ordered Sn0.125Si0.375Ge0.5 (space group Pmm2) | MACE-MPA-0 (machine-learned potential) | E_f 0.1 eV per atom
HfTe2 (space group Fd-3m) | SevenNet-l3i5 (machine-learned potential) | E_f -0.8 eV per atom